DFT results

Q: What does r2SCAN give for 4H-SiC (P63mc) (started as P63mc) (remark: doubtful: it includes the strain energy of another functional's geometry)?
A: The energy relative to the R3m structure is 0.20 meV/atom.